First-principles data

Crystal & Case & Theory & Shortest tin–hydrogen distance [Å] \\
\hline
one Sn atom on free-standing graphene with a six-atom hole (one ring) whose 6 rim atoms each carry one H & at the transition state for passing through & r2SCAN+rVV10 & 2.17 \\